DFT results

Crystal; Case; Functional; Remark; Result
an O vacancy with added N near the interface of amorphous SiO2 on amorphous InGaZnO4; 0.8 Å into the amorphous InGaZnO4 from interface 1; HISS; "one site in one model; a lower structure may be missing; the passivant doesn't stay bonded at the defect; includes a wider rearrangement of the stack; an unsure charge correction; its depth differs with its charge; not checked against measurements"; "passivation reaction energy (negative if exothermic) exchanging atoms with N2 molecules (Fermi level at mid-gap of amorphous InGaZnO4) 0.61 eV; passivation reaction energy (negative if exothermic) from NH3, releasing 3/2 H2 (Fermi level at mid-gap of amorphous InGaZnO4) 1.84 eV"
V_O–N complex near the a-Al2O3/a-In3GaZn2O8 interface; 6.7 Å from interface 2 on the amorphous In3GaZn2O8 side; HSE06; "one site in one model; the defect moves or rebonds away from this site; a lower structure may be missing; includes a wider rearrangement of the stack; an unsure charge correction; not checked against measurements"; "passivation reaction energy (negative if exothermic) exchanging atoms with N2 molecules (Fermi level at mid-gap of amorphous In3GaZn2O8) 2.63 eV; passivation reaction energy (negative if exothermic) from NH3, releasing 3/2 H2 (Fermi level at mid-gap of amorphous In3GaZn2O8) 3.74 eV"
an O vacancy with added N near the interface of amorphous Al2O3 on amorphous InGaZn4O7; 2.2 Å into the amorphous InGaZn4O7 from interface 1; r2SCAN; "one site in one model; a lower structure may be missing; not checked against measurements"; "passivation reaction energy (negative if exothermic) exchanging atoms with N2 molecules (Fermi level at mid-gap of amorphous InGaZn4O7) 1.11 eV; passivation reaction energy (negative if exothermic) from NH3, releasing 3/2 H2 (Fermi level at mid-gap of amorphous InGaZn4O7) 2.10 eV"
V_O–N complex near the a-Al2O3/a-InGaZnO4 interface; 5.1 Å from interface 1 on the amorphous Al2O3 side; HSE06; "one site in one model; a nearby site is lower; a lower state of another sort isn't counted; a lower structure may be missing; not checked against measurements"; "passivation reaction energy (negative if exothermic) exchanging atoms with N2 molecules (Fermi level at mid-gap of amorphous InGaZnO4) 2.86 eV; passivation reaction energy (negative if exothermic) from NH3, releasing 3/2 H2 (Fermi level at mid-gap of amorphous InGaZnO4) 3.97 eV"
an O vacancy with added N near the interface of amorphous HfO2 on amorphous InGaZn4O7; 0.2 Å into the amorphous HfO2 from interface 1; HISS; "one site in one model; the defect moves or rebonds away from this site; a lower structure may be missing; includes a wider rearrangement of the stack; not checked against measurements"; "passivation reaction energy (negative if exothermic) exchanging atoms with N2 molecules (Fermi level at mid-gap of amorphous InGaZn4O7) 4.13 eV; passivation reaction energy (negative if exothermic) from NH3, releasing 3/2 H2 (Fermi level at mid-gap of amorphous InGaZn4O7) 5.36 eV"